First-principles data

[transition-state theory on HSE06-D3(BJ)//r²SCAN+rVV10 with a ωB97M-V cluster correction] otherwise H-covered Ge(001)-2×1, reaction SiH2Cl* + H* → SiH2* + HCl(g) (elimination from an adsorbed fragment; the group's Cl leaves with the other site's H) at neighbouring atoms of two dimers in one row (Ge-SiH2Cl and Ge-H), 2.56 nm² cell (remark: not checked against measurements; the products lie above the transition state): log10(k/s⁻¹) from the start of the reaction path at 300 °C = -11.7, log10(k/s⁻¹) from the start of the reaction path at 400 °C = -7.9, log10(k/s⁻¹) from the start of the reaction path at 500 °C = -5.2
[transition-state theory on HSE06-D3(BJ)//r²SCAN+rVV10] clean GaAs(110) surface, reaction Be (adatom) + Ga (top layer) → Be (top layer) + Ga (adatom) (an adatom's exchange into the top layer), 1.35 nm² supercell (remark: not checked against measurements): log10 of the rate coefficient for crossing the barrier, in s⁻¹, at 400 °C = 10.4, log10 of the rate coefficient for crossing the barrier, in s⁻¹, at 550 °C = 10.9, log10 of the rate coefficient for crossing the barrier, in s⁻¹, at 700 °C = 11.2
[transition-state theory on RPBE//r²SCAN+rVV10] Si(100)-(2×1), with one OH and one H on each dimer, and every OH on the same side of the row, reaction O-H* + O-MoO2Cl* → (O)2MoO2* + HCl (later ligand exchange; following O-H* + MoO2Cl2 → O-MoO2Cl* + HCl; the grafted Mo is bonded to one O of the surface), 1.18 nm² cell (remark: r2SCAN+rVV10 missed its lab check on barriers): log10 of the rate coefficient for crossing the barrier, in s⁻¹, at 100 °C = -1.9, log10 of the rate coefficient for crossing the barrier, in s⁻¹, at 200 °C = 1.0, log10 of the rate coefficient for crossing the barrier, in s⁻¹, at 300 °C = 2.9, log10 of the rate coefficient for crossing the barrier, in s⁻¹, at 400 °C = 4.2
[transition-state theory on HSE06-D3(BJ)//r²SCAN+rVV10] α-cristobalite SiO2(101) with 4.9 single silanols per nm², reaction O-Hf(C5H5)(NMe2)2* + iPrOH → O-Hf(C5H5)(NMe2)(OiPr)* + HNMe2 (co-reactant's ligand exchange; following O-H* + HfCp(NMe2)3 → O-Hf(C5H5)(NMe2)2* + HNMe2; the grafted Hf is bonded to one O of the surface), 1.63 nm² cell (remark: r2SCAN+rVV10 missed its lab check on barriers; a higher saddle may lie on the way; a lower path may exist): log10[k(100 °C)/s⁻¹], starting from the adsorbed state = 0.9, log10[k(200 °C)/s⁻¹], starting from the adsorbed state = 3.5, log10[k(300 °C)/s⁻¹], starting from the adsorbed state = 5.1, log10[k(400 °C)/s⁻¹], starting from the adsorbed state = 6.3
[transition-state theory on HSE06-D3(BJ)//r²SCAN+rVV10] clean Si(001)-2×1, strained by −3.0% in its plane, reaction Bi (second layer) + Si (top layer) → Bi (top layer) + Si (second layer) (direct exchange between the top two layers; the two bonded atoms swap places directly, with no adatom or vacancy to help), 2.22 nm² cell (remark: not checked against measurements; its electronic state is in doubt): lg(k/s⁻¹), intermediate → TS, at 400 °C = 8.3, lg(k/s⁻¹), intermediate → TS, at 600 °C = 9.4, lg(k/s⁻¹), intermediate → TS, at 800 °C = 10.0, lg(k/s⁻¹), intermediate → TS, at 1000 °C = 10.5
[transition-state theory on HSE06-D3(BJ)//r²SCAN+rVV10] H-covered Si0.5Ge0.5(001)-2×1, coherently strained to Si (−2.0% in-plane strain), reaction Ge2H6(g) + H* → GeH3* + GeH4(g) (exchange with a surface group; the molecule's Ge atom gives one of its own H atoms to the leaving group, and takes the surface's) at a surface Si atom, 2.36 nm² supercell (remark: not checked against measurements; a lower path may exist; one random arrangement of the alloy): log10[k(800 °C)/s⁻¹], starting from the adsorbed state = 4.7, log10[k(1000 °C)/s⁻¹], starting from the adsorbed state = 6.1
[transition-state theory on r²SCAN+rVV10] β-phase Si3N4(10-10) with surface group densities of 4.5 nm⁻² (NH2) and 4.5 nm⁻² (NH), reaction NH2* + H2S → SH* + NH3 (surface group's replacement), 1.32 nm² supercell (remark: not checked against measurements): lg(k/s⁻¹), intermediate → TS, at 300 °C = 3.1, lg(k/s⁻¹), intermediate → TS, at 400 °C = 4.5
[transition-state theory on HSE06-D3(BJ)//r²SCAN+rVV10] hydroxylated hexagonal La2O3(0001), with 10.0 OH per nm², reaction O-H* + ZrCp(NMe2)3 → O-Zr(C5H5)(NMe2)2* + HNMe2 (first ligand exchange), 1.20 nm² cell (remark: r2SCAN+rVV10 missed its lab check on barriers): log10[k(100 °C)/s⁻¹], starting from the adsorbed state = 9.7, log10[k(200 °C)/s⁻¹], starting from the adsorbed state = 10.3, log10[k(300 °C)/s⁻¹], starting from the adsorbed state = 10.6, log10[k(400 °C)/s⁻¹], starting from the adsorbed state = 10.9
[transition-state theory on r²SCAN+rVV10] Si(001)-(2×1):H at an in-plane strain of +3.0%, reaction C (second layer) + Si (top layer) → C (top layer) + Si (second layer) (direct exchange between the top two layers; the two bonded atoms swap places directly, with no adatom or vacancy to help), 2.51 nm² supercell (remark: not checked against measurements; a spin crossing wasn't calculated; a structure isn't fully relaxed; its electronic state is in doubt): log10 of the rate coefficient for crossing the barrier, in s⁻¹, at 400 °C = -5.6, log10 of the rate coefficient for crossing the barrier, in s⁻¹, at 600 °C = -1.2, log10 of the rate coefficient for crossing the barrier, in s⁻¹, at 800 °C = 1.5, log10 of the rate coefficient for crossing the barrier, in s⁻¹, at 1000 °C = 3.4
[transition-state theory on HSE06-D3(BJ)//r²SCAN+rVV10] amorphous HfF4, ligand transfer F* + Hacac → acac* + HF, which hands acac to a top Hf atom (originally bonded to 6 F), 1.39 nm² supercell (remark: r2SCAN+rVV10 missed its lab check on barriers; a higher saddle may lie on the way; one site of one small amorphous model; the products lie above the transition state): log10 of the kinetic constant in s⁻¹ for the adsorbed molecule passing over the barrier at 150 °C = 3.7, log10 of the kinetic constant in s⁻¹ for the adsorbed molecule passing over the barrier at 250 °C = 5.3, log10 of the kinetic constant in s⁻¹ for the adsorbed molecule passing over the barrier at 350 °C = 6.4
[transition-state theory on HSE06-D3(BJ)//r²SCAN+rVV10] amorphous InGaZnO4 with a surface OH concentration of 6.9 per nm², reaction O-Ti(NMe2)3* + H2O → O-Ti(NMe2)2(OH)* + HNMe2 (co-reactant's ligand exchange; following O-H* + Ti(NMe2)4 → O-Ti(NMe2)3* + HNMe2; the grafted Ti is bonded to two O of the surface), 1.16 nm² supercell (remark: r2SCAN+rVV10 missed its lab check on barriers; a higher saddle may lie on the way; one patch of a glass that a learned potential made; the products lie above the transition state): log10[k(400 °C)/s⁻¹], starting from the adsorbed state = 6.4
[transition-state theory on ωB97M-V//r²SCAN+rVV10] hydroxylated α-Al2O3 substrate, (0001) face, bridging OH site density 15.3 nm⁻², reaction O-H* + O-TiCl3* → (O)2TiCl2* + HCl (later ligand exchange; following O-H* + TiCl4 → O-TiCl3* + HCl; the grafted Ti is bonded to one O and two OH of the surface), 1.37 nm² supercell (remark: r2SCAN+rVV10 missed its lab check on barriers; the products lie above the transition state): log10 of the rate coefficient for crossing the barrier, in s⁻¹, at 100 °C = -1.3, log10 of the rate coefficient for crossing the barrier, in s⁻¹, at 200 °C = 1.7, log10 of the rate coefficient for crossing the barrier, in s⁻¹, at 300 °C = 3.6, log10 of the rate coefficient for crossing the barrier, in s⁻¹, at 400 °C = 5.0
[transition-state theory on r²SCAN+rVV10] clean Si(001)-2×1 at an in-plane strain of +1.5%, reaction Ga (second layer) + Si (top layer) → Ga (top layer) + Si (second layer) (direct exchange between the top two layers; the two bonded atoms swap places directly, with no adatom or vacancy to help), 2.44 nm² supercell (remark: not checked against measurements; a bare dimer is flat rather than buckled in some state; on this stretched face a flat dimer may be lower): log10 of the rate coefficient for crossing the barrier, in s⁻¹, at 400 °C = 2.1, log10 of the rate coefficient for crossing the barrier, in s⁻¹, at 600 °C = 4.7, log10 of the rate coefficient for crossing the barrier, in s⁻¹, at 800 °C = 6.3, log10 of the rate coefficient for crossing the barrier, in s⁻¹, at 1000 °C = 7.5
[transition-state theory on r²SCAN+rVV10] H-covered GaN(0001), with one Al atom in the nearest like top site that isn't bonded to the site, reaction H* + H* → H2(g) (recombinative desorption) at two neighbouring top atoms (Ga-H and Ga-H), θ_H = 0.75 ML, cell area 1.05 nm² (remark: this method missed its lab check on barriers): log10 of the rate coefficient for crossing the barrier, in s⁻¹, at 700 °C = 1.4, log10 of the rate coefficient for crossing the barrier, in s⁻¹, at 900 °C = 3.7, log10 of the rate coefficient for crossing the barrier, in s⁻¹, at 1100 °C = 5.3
[transition-state theory on rev-vdW-DF2//r²SCAN+rVV10] Si(001)-2×1 with H background coverage around the reaction site and one Sn atom just beneath that site, reaction Cl* + H* → HCl(g) (recombinative desorption) at neighbouring atoms of two dimers in one row (Si-Cl and Si-H), 2.36 nm² supercell (remark: r2SCAN+rVV10 missed its lab check on barriers; a lower path may exist; the products lie above the transition state): log10 of the rate coefficient for crossing the barrier, in s⁻¹, at 400 °C = -6.0, log10 of the rate coefficient for crossing the barrier, in s⁻¹, at 600 °C = -1.4, log10 of the rate coefficient for crossing the barrier, in s⁻¹, at 800 °C = 1.5, log10 of the rate coefficient for crossing the barrier, in s⁻¹, at 1000 °C = 3.5
[transition-state theory on HSE06-D3(BJ)//r²SCAN+rVV10] bare Si(001)-2×1 surface, reaction BH3(g) → BH2* + H* (dissociative adsorption; BH2 goes to the Sb atom and H to the Si atom) at the two atoms of one dimer (bare Si and bare Sb), 2.36 nm² supercell (remark: r2SCAN+rVV10 missed its lab check on barriers; a higher saddle may lie on the way; the adsorbed state is at another site): log10[k(400 °C)/s⁻¹], starting from the adsorbed state = 1.7, log10[k(600 °C)/s⁻¹], starting from the adsorbed state = 4.5, log10[k(800 °C)/s⁻¹], starting from the adsorbed state = 6.2, log10[k(1000 °C)/s⁻¹], starting from the adsorbed state = 7.4
[transition-state theory on r²SCAN+rVV10] H-terminated GaN(0001), reaction GaH(g) + H* → GaH2* (insertion in a surface bond) at a surface Ga atom, θ_H = 0.75 ML, cell area 1.05 nm² (remark: not checked against measurements): log10[k(700 °C)/s⁻¹], starting from the adsorbed state = 5.1, log10[k(900 °C)/s⁻¹], starting from the adsorbed state = 6.6, log10[k(1100 °C)/s⁻¹], starting from the adsorbed state = 7.6